formula	space group	case	functional	remark	result
cubic AlRu	No. 221	randomly distributed substitutional Rh on Ru sites, 25.0 per 100 lattice sites, or 50% of the Ru sites	GGA-PBEsol	-	density 8.15 g/cm³; volume change from the perfect crystal with as many sites (uncertain by 0.5 points or more) -0.4 %
monoclinic ZrO2, space group P21/c, with Si on 3.12% and Ce on 3.12% of cation sites	-	stress-free, one quasi-random Zr30SiCeO64 cell	r2SCAN+rVV10	-	density 5.757 g/cm³; effective polar phonon frequency 349 cm-1
trigonal Al3Cu2	No. 164	randomly distributed substitutional Cu on Al sites, 6.0 per 100 lattice sites, or 10% of the Al sites	GGA-PBEsol	-	density 5.10 g/cm³; volume change from the perfect crystal with as many sites (uncertain by 0.5 points or more) -1.9 %
vacancy-compensated monoclinic P21/c HfO2 (12.5 cation% La, 3.12% of O sites vacant) with the dopants in successively filled adjacent cation layers perpendicular to [010] of the polar phase	-	stress-free, Hf28La4O62 cell	r2SCAN+rVV10	-	density 9.568 g/cm³; effective polar phonon frequency 311 cm-1
cation-codoped polar orthorhombic ZrO2 containing Ge (3.12% of cation sites) and Sn (3.12% of cation sites)	-	stress-free, one quasi-random Zr30GeSnO64 cell	r2SCAN+rVV10	-	density 6.053 g/cm³; effective polar phonon frequency 299 cm-1
solid Mn(C11H21Si2)2 (C11H21Si2 has SMILES C[Si](C)(C)c1cc[c-]([Si](C)(C)C)c1)	-	molecular crystal, space group P21/c, 4 formula units per primitive cell	rev-vdW-DF2	-	density 1.165 g/cm³; lattice constant along the unique axis 12.873 Å
tin-doped tetragonal-phase Hf0.5Zr0.5O2 (P42/nmc), doping level 6.25% of cation sites	-	clamped to the polar phase's (111) plane at +2% biaxial strain, in its own lowest orientation, one quasi-random Hf15Zr15Sn2O64 cell	r2SCAN+rVV10	the tetragonal cell is distorted, and is tetragonal only on average	density 8.110 g/cm³; effective polar phonon frequency 218 cm-1
tetragonal Al3Ru2	No. 139	chemical (antisite) disorder, long-range order parameter 0.00, where 1 is ordered and 0 random, begun with parallel moments	GGA-PBEsol	the lattice partly rebuilt itself on relaxing; a cell changed shape, which a film might not allow; relaxed without spin	density 6.66 g/cm³; volume change from the perfect crystal with as many sites (uncertain by 0.5 points or more) 4.7 %
cubic AlIr	No. 221	randomly distributed substitutional Si on Al sites, 2.8 per 100 lattice sites, or 6% of the Al sites	GGA-PBEsol	-	density 13.6 g/cm³; volume change from the perfect crystal with as many sites (uncertain by 0.5 points or more) -0.1 %
solid Os2(C5H4Me)2(CO)4	-	molecular crystal, space group P21/c, 2 formula units per primitive cell, hypothetical packing copied from the Ru analogue	rev-vdW-DF2	-	density 2.857 g/cm³; lattice constant along the unique axis 11.875 Å; lowest optical phonon wavenumber at Γ 16 cm-1
solid Dy(C12H26N5)(C5H5)2 (C12H26N5 has SMILES CC(C)N=C(N=C(N(C)C)N(C)C)[N-]C(C)C)	-	molecular crystal, space group P-1, 2 formula units per primitive cell	rev-vdW-DF2	-	density 1.567 g/cm³